DFT (r2SCAN) predicts that Y4IrSe3 in Cmmm has a resistivity times mean free path along worst axis of 143 ×10⁻¹⁶ Ω m². DFT (r2SCAN) predicts that the Mössbauer hyperfine parameters of 119Sn in Sn2Al4Sr3 in P-62m has an isomer shift against CaSnO3 or SnO2 (Sn) of 2.05 mm/s, a quadrupole splitting (Sn) of 2.12 mm/s, a field gradient Vzz (Sn) of -25.6 ×10²¹ V/m² and a field gradient's asymmetry (Sn) of 0.00. r²SCAN+rVV10 predicts that GaKGeSe3 in Cmcm has a volume of 26.1 Å³/atom. DFT (r2SCAN) predicts that Sr12Ba17 in R3m has a log moment slope with log volume of 0.18 and a hydrostatic bulk modulus of 9.2 GPa. DFT (r2SCAN) gives Ir3Ni2Sr in P6/mmm a plasma frequency of 4.78 eV, a rms Fermi velocity of 3.83 ×10⁵ m/s, a resistivity times mean free path of 9.13 ×10⁻¹⁶ Ω m², a lowest plasma frequency of 4.11 eV, a highest plasma frequency of 5.09 eV and a resistivity times mean free path along best axis of 8.51 ×10⁻¹⁶ Ω m². DFT (r2SCAN) predicts that Au3RuNb12 in Pmmm has a reflectance (450 nm) of 66 %, a reflectance (550 nm) of 66 %, a reflectance (633 nm) of 67 % and a reflectance (650 nm) of 67 %. r²SCAN shifted to the HSE06 gap with spin–orbit coupling gives Ta2PbBa3O9 in P-3m1 an onset of direct absorption at 1 per μm of 3.83 eV, a calculated onset above band gap of 0.31 eV, an onset of direct absorption at 10 per μm of 4.01 eV, a direct absorption at 589 nm of 0.00 per μm and an efficiency of an ideal solar cell 0.5 μm thick by direct absorption of 0.3 %. r²SCAN+rVV10 predicts that Li3BiO(OH)4·2H2O in P-1 has a nearest neighbours (O–H) of 0.96 Å, a nearest neighbours (Li–O) of 1.89 Å and a nearest neighbours (Bi–O) of 2.10 Å. DFT (r2SCAN) predicts that CrFeNi2 in P4/mmm has an absorption of a small sphere in water (400 to 700 nm) of 8.9 μm²/μm³ and an absorption of a small sphere in water (700 to 1350 nm) of 2.2 μm²/μm³. DFT (r2SCAN) gives Ni6ScSi6 in P6/mmm a states at the Fermi level of 0.30 per eV per atom. r²SCAN+rVV10 predicts that U3CdRb2S8 in R3m has a hole mass (in the ab plane) of 14 m_e. DFT (r2SCAN) predicts that HgZnS2 in P3m1 has a bulk modulus of 65 GPa.